r²SCAN gives the (111) eta-Nb<sub>4</sub>Ni<sub>2</sub>C surface (remark: on the NbNi side of (111), O next to Nb, H to Nb and Ni) a r2SCAN activation energy for dissociation of adsorbed H<sub>2</sub>O of 0.32 eV, an E<sub>FS</sub>(H<sub>2</sub>O dissociation, adjacent fragments, r²SCAN) of -2.28 eV and a DFT-r2SCAN transition-state energy for bond cleavage in H<sub>2</sub>O of -0.792 eV.

r²SCAN predicts that the (100) Ti<sub>5</sub>VC<sub>4</sub> surface (space group C2/m) (remark: on (100), O next to Ti, H to C and Ti) has a r2SCAN activation energy for dissociation of adsorbed H<sub>2</sub>O of 0.68 eV and a DFT-r2SCAN transition-state energy for bond cleavage in H<sub>2</sub>O of -0.217 eV.

r²SCAN predicts that the (10-14) HfTaC<sub>2</sub> surface (space group R-3m) (remark: on (10−14), O next to Hf, H to C and Hf) has a r2SCAN activation energy for dissociation of adsorbed H<sub>2</sub>O of 0.37 eV and a DFT-r2SCAN transition-state energy for bond cleavage in H<sub>2</sub>O of -0.396 eV.

r²SCAN gives the (010) ThNi<sub>2</sub>In surface (space group Pmma) (remark: on the ThNi side of (010), O next to Th, H to Ni and Th) a r2SCAN activation energy for dissociation of adsorbed H<sub>2</sub>O of 0.12 eV, a DFT-r2SCAN transition-state energy for bond cleavage in H<sub>2</sub>O of -0.786 eV and an E<sub>FS</sub>(H<sub>2</sub>O dissociation, adjacent fragments, r²SCAN) of -2.59 eV.